DFT results

Crystal; System; Functional; Remark; Result
Al at the Σ7 (321) symmetric tilt boundary with a [-111] tilt axis in fcc iridium; areal solute density 1.21 atoms/nm²; RPBE; the same calculation in r2SCAN missed its lab check; segregation energy at the most stable site, relative to the most stable site in bulk Ir (negative = bound) -0.13 eV
H diffusion along the coherent interface of Ir(111) with Ru(0001); matched at 1:1 surface cells, rotated by 0°, Ru strained by 0.5% and 0.5%; RPBE; "the same calculation in r2SCAN missed its lab check; an idealized interface; the defect probably lies lower away from the interface"; energy of the segregated solute minus that at its most stable site in bulk Ir -0.33 eV
O diffusion along the coincidence interface of Ir(111) with Ta-terminated WC-type TaN(0001); domain-matched at 16:13 surface unit cells, 13.9° twist, TaN carrying strains of 2.7% and 2.7%; RPBE; "the same calculation in r2SCAN missed its lab check; an idealized interface"; energy of the segregated solute minus that at its most stable site in bulk Ir -4.26 eV
S migration along the N-terminated Ir(111)/TiN(111) coincidence interface; domain-matched at 16:13 surface unit cells, 13.9° twist, TiN carrying strains of 0.8% and 0.8%; DFT (PBEsol); "the same calculation in r2SCAN missed its lab check; an idealized interface"; energy of the segregated solute minus that at its most stable site in bulk Ir -2.60 eV